Task: estimate the HSE06 on r2SCAN geometries result for O substituting for As at the Ga core of a 90° Shockley partial in gallium arsenide GaAs in F-43m, #216 (Burgers vector 1/6⟨112⟩, line along ⟨110⟩, glide plane (111), core structure: glide set, with the double-period reconstruction, one defect per 16.0 Å of line) (remark: not checked against measurements; includes the potential of a charged line, which depends on the cell).
Answer: ε(+1/-1) − E_VBM,bulk at the core 1.03 eV

Task: estimate the r²SCAN result for Sn_Si at the C-core 30° Shockley partial in the basal plane of SiC in P63mc, #186 (4H polytype, Burgers vector 1/3⟨1-100⟩, line along ⟨11-20⟩, glide plane (0001), core structure: glide set, with its core atoms paired along the line, one defect per 12.3 Å of line) (remark: not checked against measurements).
Answer: ε(0/-1) − E_VBM,bulk at the core 1.55 eV